1. first intermediate in the aqueous oxidation of the Si-Si bond of SiHF2-SiH3 (a cluster model of silicon) by HO2⁻, 3 further explicit waters, etchant at 1 mol/L, multistep oxidation; at this point: adduct: ωB97M-V/SMD//B3LYP-D4 Si-Si Wiberg bond order (bond to the leaving group) 0.93, intrinsic atomic orbital charge on the central Si 1.31 e, intrinsic atomic orbital charge on the leaving Si 0.31 e, Si-O Wiberg bond order (new bond) 0.33
2. pristine RuAl(110), surface Ru atom (bonded to 6 Al and 4 Ru, and to O of the adsorbate; level with the adsorbate-free surface's top heavy atom; one of 2 alike) beside adsorbed atomic O, θ = 1.00 nm⁻²: r2SCAN on r2SCAN+rVV10 geometries Bader charge of Ru (ground state) -1.15 e, Bader charge of Ru (with the core hole, counting its charge) -1.11 e
3. Co(PF3)2 adsorbate on Co(0001): RPBE//rev-vdW-DF2 (remark: the same calculation in rev-vdW-DF2 missed its lab check; a bond is so stretched that an adsorbate may be little more than its pieces; a ligand is bound by another atom than usual) formation energy (against Co(s), HF(g), PH3(g) and H2(g)) -2.28 eV
4. N vacancy near the heterointerface of Al0.25Ga0.75N grown pseudomorphically on GaN(0001), d = 6.2 Å from interface 2 into GaN, (000-1) N-face of GaN abutting Al0.25Ga0.75N, NN: 4 Ga: TASK (remark: one site in one model; the same calculation in HSE06 missed its lab check) transition level above valence band of GaN (+1/0) 2.69 eV, transition level above valence band of GaN (0/-1) 2.73 eV
5. substitution step from [WO3(OH)]⁻ to [WO2(O2)(OH)]⁻ in water (H2O2 consumed, H2O released), ligand, in any protonation state: peroxide: ωB97M-V/SMD//B3LYP-D4 with 12 explicit outer waters plus a DLPNO-CCSD(T) correction found without them (remark: not checked against measurements, and ωB97M-V/SMD's mean absolute error on binding constants is 1.8 log units) log10 of the equilibrium constant at 25 °C 3.7
6. interstitial K in amorphous SiBCN containing 8% H, +1 charge state, Fermi level at the middle of the gap, averaged over supercells using the most stable site in each: PBEsol on r2SCAN geometries (remark: not checked against measurements; the glass is a bond-switching model; the guest binds to a flaw of the glass in some cells; the glass settled further in some cells) solution energy (against bulk K) -1.63 eV, solution energy (against a free K atom) -2.55 eV
7. α-cristobalite SiO2(101) slab with single (Q3) silanols at a coverage of 4.9 nm⁻², surface O atom (bonded to Si, and to Mo of the adsorbate; 0.3 Å below the adsorbate-free surface's top heavy atom) beside the adsorbed product of the step O-MoCl3(OH)* + H2O → O-MoCl2(OH)2* + HCl (earlier: MoCl5 binds at O-H and loses Cl as HCl, then H2O replaces the grafted group's Cl with OH, releasing HCl), θ = 0.61 nm⁻²: HSE06 ΔSCF on r2SCAN+rVV10 geometries (remark: its lab check passed, but had no case like this; the product may have lower forms) core-level O 1s binding energy (from the vacuum level of the adsorbate-free surface, calibrated to one measured line) 538.28 eV, core-level O 1s binding-energy shift (relative to the substrate's own line) 0.33 eV
8. gallium monophosphide in F-43m, substitutional N on the P sublattice at an anti-phase boundary on (110), laterally displaced from the ideal structure, net charge 0 e (e > 0): r2SCAN (VASP) (remark: not checked against measurements; the reference site may not be converged) segregation energy (on the site nearest the fault plane, negative if bound) 0.289 eV, segregation energy (on the lowest site near the fault, negative if bound) -0.214 eV
9. a single Mn adatom on bare TiN(100): RPBE (remark: the same calculation in r2SCAN+rVV10 missed its lab check on barriers; the program warned about an electronic state) hopping diffusion barrier in the easiest direction 0.218 eV
10. gas-phase reaction ZrCl3(NEtMe) → ZrCl3(NHMe) + C2H4: transition-state theory on CCSD(T)//PBE0-D3(BJ) (remark: not checked against measurements) log10 of the high-pressure rate constant in s⁻¹ (200 °C) -20.8, log10 of the high-pressure rate constant in s⁻¹ (300 °C) -14.8, log10 of the high-pressure rate constant in s⁻¹ (400 °C) -10.5
11. charge-compensated Zn-doped tetragonal Hf0.5Zr0.5O2 (P42/nmc) with Zn on 3.12% of cation sites and vacancies on 1.56% of O sites, σ = 0, single SQS configuration, Zr16Hf15ZnO63: DFT (PBEsol) (remark: not checked against measurements) mean optical permittivity 5.33
12. AlMe2Cl adsorbed on GaAs(100)-(2×2), ending in As dimers with one H each, intact molecule, surface coverage 0.78 nm^-2: HSE06-D3//r2SCAN+rVV10 (remark: not checked against measurements) adsorption energy (against half a free [AlMe2Cl]2 molecule) -0.65 eV